vdW-DF-cx run on 1T-TaSe2 finished: mass per unit volume = 8.83 g/cm3, E_compound − E_competing phases = 21 meV/atom, N(E_F) = 0.50 per eV per atom; vs observed: density 8.569 g/cm³ (1T)
r2SCAN run on Ba5Ag2Au2 intermetallic (Cmce), (001)-oriented surface finished: surface energy γ = 0.45 J m-2
r2SCAN run on thortveitite-type Sc2Ge2O7 (C2/m), interstitial N (remark: with the framework broken) finished: binding energy for single-N insertion = -3.76 eV
r2SCAN+U, scaled to measurement run on Mg(BF4)F (C2/c) finished: r²SCAN+U emission energy E_em of Mn²⁺ = 2.11 eV
r2SCAN, harmonic run on Sr2(O2)F2 (C2/m) finished: frequency of the lowest-lying optic mode at the Brillouin-zone centre (r²SCAN, imaginary taken as negative) = 111 cm⁻¹, r2SCAN maximum zone-center phonon frequency without the nonanalytic correction = 902 cm⁻¹, softest cell-doubling zone-boundary phonon in r2SCAN (imaginary frequencies given as negative) = 56 cm⁻¹, r²SCAN minimum phonon frequency (negative if imaginary, otherwise set to 0) = 0 cm⁻¹, maximum phonon frequency (r2SCAN) = 903 cm⁻¹, mean vibrational frequency from the r²SCAN functional = 251 cm⁻¹
r2SCAN+rVV10 run on RaCu (P63/mmc) (remark: another defect is cheaper) finished: lowest antisite pair formation energy = 3.29 eV
r2SCAN+rVV10 run on Ti3CuO (Cmcm), (001) surface finished: surface energy γ = 2.45 J m-2
r2SCAN run on SrCa2Cu2 intermetallic (Cmc21) finished: elongation of the equilibrium morphology = 1.29, flatness of the Wulff polyhedron = 1.21, largest {hkl} Wulff area fraction = 35 %, mean surface energy of the equilibrium morphology = 0.54 J m-2, energy of formation of a 5 nm nanocrystal = 0.066 eV per atom, equilibrium morphology sphericity = 0.91
r2SCAN+rVV10 run on Nd3S2Br5 (Pnma) finished: formation energy from the elements = -2.27 eV per atom
r2SCAN+rVV10 run on Y2CuGe (yttrium copper germanide) (Amm2) finished: mass per unit volume = 5.84 g/cm3, E_compound − E_competing phases = 40 meV/atom, cohesive energy = 4.88 eV per atom, N(E_F) = 0.51 per eV per atom
r2SCAN run on CoPt2 intermetallic (I41/amd), (118)-oriented surface finished: surface energy γ = 1.83 J m-2
r2SCAN run on Ti6N5 (C2/m), (20-1) surface finished: surface energy γ = 1.68 J m-2